Calculated properties

- BiSb2Te3 (space group P-3m1): r2SCAN+rVV10 crystal density 6.95 g/cc, E_hull (compound itself excluded from the hull) 7 meV atom⁻¹, crystal binding energy relative to isolated atoms 2.77 eV/atom, electronic density of states at the Fermi level N(E_F) 0.01 per eV per atom